Computed values

We ran r²SCAN+rVV10 on Y8Ge3BiTe4 (R-3m) and found that its electrons per atom (filled shells, Y 4d) is 2.0, its electrons per atom (filled shells, Ge 4s) is 1.4, its band centre from the Fermi level (filled shells, Ge 4s) is -8.19 eV, its electrons per atom (filled shells, Ge 4p) is 3.3, its band centre from the Fermi level (filled shells, Ge 4p) is -1.75 eV and its electrons per atom (filled shells, Bi 6s) is 1.5.

We ran HSE06 hybrid DFT on CoGa2TeO8 (Cmmm) and found that its computed band gap is 2.40 eV.